Computed values

- 4H-SiC, antisite carbon on the silicon sublattice next to a magnesium substitutional on silicon, hexagonal and quasi-cubic Si sites, net spin 2 μB at charge 0 and 1 μB at charge -1, metastable configuration at charge -1: DFT-HSE06 (remark: the spin is unsure; such values missed their lab check) emission width at 0 K (electron capture at charge 0) 0.42 eV, emission width at 0 K (hole capture at charge -1) 0.31 eV
- monoclinic HfO2 (P2_1/c), silicon substitutional on hafnium next to a tungsten substitutional on hafnium, total spin moment of 2 μB in the -2 charge state and 1 μB in the -3 charge state, with a metastable structure in the -2 charge state: DD-r2SCAN (remark: the pair isn't bound at some charges; the host also self-traps holes; such values missed their lab check) emission width at 0 K (hole capture at charge -3) 0.51 eV